DFT results

CsBaHgBi (space group F-43m) was studied in DFT-PBEsol, where its heat of formation equals -0.56 eV atom⁻¹.
Within DFT-PBEsol, Ta₃ZrMg₅ (space group C2/m, no. 12) (ordered C2/m structure with 43% unlike-atom pairs) is found to have a heat of formation of 0.15 eV atom⁻¹.
Ir₂MoIn (space group P4/mmm, no. 123) was studied in TM, where its heat of formation equals -0.24 eV atom⁻¹.
Within DFT-PBEsol, TiFeCoSi (space group P4222) is found to have a heat of formation of -0.61 eV atom⁻¹.
Within DFT-HSE06, Au₂Ca (space group P6/mmm, no. 191) (remark: doubtful: it includes the strain energy of another functional's geometry) is found to have a heat of formation of -0.66 eV atom⁻¹.
AlAg₄Ca₅ (space group P4/mmm, no. 123) was studied in DFT-HSE06, where its heat of formation equals -0.24 eV atom⁻¹.
Within DFT (LDA), V₂CO (space group P6₃/mmc, no. 194) is found to have a heat of formation of -1.41 eV atom⁻¹.
Au₂Pt₃Ti (space group Cmmm, no. 65) was studied in BEEF-vdW, where its heat of formation equals -0.42 eV atom⁻¹.